First-principles data

Na_Al in wurtzite AlN (P6_3mc, No. 186) (charge +1, spin 3/2, about C3v symmetry, nucleus: N with 4 Al at 1.87 to 1.90 Å, 2.85 Å from the atom with the most spin, mean of 6 alike) was studied in PBEsol on HSE06 geometries, where its isotropic hyperfine parameter A_iso of ¹⁴N equals 0.66 MHz, its axial part b of the ¹⁴N hyperfine interaction (A∥ = a_iso + 2b) equals 1.08 MHz, its ¹⁴N NQCC equals -0.11 MHz and its Voronoi atomic spin population ρ equals 0.060 electrons. Within r2SCAN on HSE06 geometries, Tc on Ga's site in wurtzite GaN (charge +1, spin 1/2, about Cs symmetry, nucleus: N with 1 Tc at 1.92 Å and 3 Ga at 1.98 to 2.01 Å, 1.92 Å from the atom with the most spin) (remark: in a test radical the isotropic part was over 25% off the all-electron value) is found to have an isotropic hyperfine parameter A_iso of ¹⁴N of 1.13 MHz and an axial part b of the ¹⁴N hyperfine interaction (A∥ = a_iso + 2b) of 2.43 MHz. Within r2SCAN on HSE06 geometries, the (S_N–C_B) defect complex in zincblende BN (charge +1, spin 1/2, about C3v symmetry, nucleus: N with 4 B at 1.54 to 1.56 Å, 3.68 Å from the atom with the most spin, mean of 3 alike) (remark: in a test radical the isotropic part was over 25% off the all-electron value) is found to have an isotropic hyperfine parameter A_iso of ¹⁴N of 5.61 MHz and an axial part b of the ¹⁴N hyperfine interaction (A∥ = a_iso + 2b) of 0.26 MHz. Within DD-PBE0 on HSE06 geometries, N on O's site next to Sb on Sn's site in rutile SnO2 (P42/mnm) (charge +1, spin 1/2, about Cs symmetry, nucleus: N with 1 Sb at 2.07 Å and 2 Sn at 2.14 Å, part of the defect and with the most spin) is found to have an isotropic hyperfine parameter A_iso of ¹⁴N of 31.4 MHz, an axial part b of the ¹⁴N hyperfine interaction (A∥ = a_iso + 2b) of 41.6 MHz, a ¹⁴N NQCC of 4.00 MHz and a Voronoi atomic spin population ρ of 0.932 electrons. The (N_O–Al_Hf) defect complex in orthorhombic HfO2 (Pca2_1, No. 29) (charge +1, spin 1/2, on the O site with 3 Hf at a mean 2.10 Å, about C1 symmetry, nucleus: N with 1 O at 1.41 Å, 1 Al at 1.93 Å and 1 Hf at 2.34 Å, part of the defect and with the most spin) was studied in HSE06 (remark: the electron may be partly the host's own), where its isotropic hyperfine parameter A_iso of ¹⁴N equals 33.3 MHz, its axial part b of the ¹⁴N hyperfine interaction (A∥ = a_iso + 2b) equals 42.2 MHz, its ¹⁴N NQCC equals -6.73 MHz, its quadrupolar asymmetry parameter η_Q equals 0.61, its Voronoi atomic spin population ρ equals 0.815 electrons and its s-projected spin magnetization within the atom's PAW sphere equals 0.022 electrons. Within r2SCAN on HSE06 geometries, the (N_O–N_O) defect complex in quartz-type GeO2 (charge +1, spin 1/2, about C1 symmetry, nucleus: N with 1 N at 1.35 Å and 2 Ge at 1.92 to 1.96 Å, part of the defect, 1.35 Å from the atom with the most spin) (remark: in a test radical the isotropic part was over 25% off the all-electron value) is found to have an isotropic hyperfine parameter A_iso of ¹⁴N of 36.0 MHz and an axial part b of the ¹⁴N hyperfine interaction (A∥ = a_iso + 2b) of 23.9 MHz. The (P_Si–P_Si) defect complex in sinoite (N2OSi2) (charge +1, spin 1/2, about C1 symmetry, nucleus: N with 1 P at 1.66 Å and 2 Si at 1.74 to 1.75 Å, 1.66 Å from the atom with the most spin) was studied in DD-PBE0 on HSE06 geometries (remark: this charge is never the stable one), where its isotropic hyperfine parameter A_iso of ¹⁴N equals 31.4 MHz, its axial part b of the ¹⁴N hyperfine interaction (A∥ = a_iso + 2b) equals 6.02 MHz, its ¹⁴N NQCC equals -2.84 MHz and its Voronoi atomic spin population ρ equals 0.112 electrons. Within HSE06, the (Ge_Si–B_Si) defect complex in beta-N4Si3 (P6_3/m, No. 176) (charge 0, spin 1/2, about Cs symmetry, nucleus: N with 3 Si at 1.74 to 1.75 Å, 2.81 Å from the atom with the most spin, mean of 2 alike) is found to have an isotropic hyperfine parameter A_iso of ¹⁴N of 5.75 MHz, an axial part b of the ¹⁴N hyperfine interaction (A∥ = a_iso + 2b) of 4.67 MHz, a ¹⁴N NQCC of -1.52 MHz, a quadrupolar asymmetry parameter η_Q of 0.08, a Voronoi atomic spin population ρ of 0.080 electrons and a s-projected spin magnetization within the atom's PAW sphere of 0.003 electrons.